Formula, Symmetry, System, Theory, Volume [Å³ per atom]
scandium tantalum vanadium oxide (Sc2TaVO8), "I-4, #82", under biaxial strain of -3% in the (001) plane, r²SCAN+D3(BJ), 10.2